We ran mBEEF on a (110)-oriented surface of InP (indium phosphide) (10.4 Å thick) and found that its valence band maximum below the vacuum level is 5.63 eV. As measured, the (110) surface of InP (F-43m) has an ionisation energy of 5.69 eV (zincblende, (110) face, 300 K, photoemission).
When the (100) tetragonal RbKCaH4 surface [I4mm, #107] (6.6 Å thick) is calculated with HSE12s, the valence band maximum below the vacuum level is 4.57 eV.